Computed values

rock-salt BaSe (No. 225); time-dependent r²SCAN; main peak position of the TDDFT energy-loss function 23.9 eV